Compound & Symmetry & Theory & Formation energy [eV/atom] & lab value \\
\hline
scheelite-type AgTcO4 & I41/a & DFT-HSE06 & -1.04 & - \\
SrPtAs & #198 & r²SCAN+rVV10 & -1.10 & - \\
Sc$_{2}$SnSe & #166 & DFT-r2SCAN & -1.22 & - \\
Sr$_{3}$Ni$_{7}$N$_{4}$ & #71 & DFT-PBEsol & -0.38 & - \\
ScSbTe3 & R3m & HSE06+D3 & -0.78 & - \\
Y$_{4}$GeN$_{3}$ & #194 & DFT-r2SCAN & -1.64 & - \\
D022 tantalum trialuminide & - & DFT-r2SCAN & -0.37 & formation enthalpy = -95.3 kJ/mol (298 K, Knudsen effusion mass spectrometry) \\
CuMgInTe$_{3}$ & #122 & DFT-r2SCAN & -0.58 & - \\
VNiSi & Pnma & DFT-r2SCAN & -0.62 & - \\
Ti$_{3}$Ni$_{4}$P$_{4}$ & #71 & DFT-r2SCAN & -0.97 & - \\
Th$_{2}$BI$_{2}$ & #166 & rev-vdW-DF2 & -0.84 & - \\
Ba2Mg6Si3 & P-62m & DFT-r2SCAN & -0.27 & - \\
Hg$_{3}$SeS$_{2}$ & #44 & r²SCAN+rVV10 & -0.21 & - \\
Sm$_{2}$Pd$_{4}$Ga$_{3}$ & #12 & DFT-r2SCAN & -0.81 & - \\
TiTaO$_{4}$ & #109 & r²SCAN+U & -3.24 & - \\
Y$_{2}$HfO$_{5}$ & #63 & r²SCAN+rVV10 & -3.86 & - \\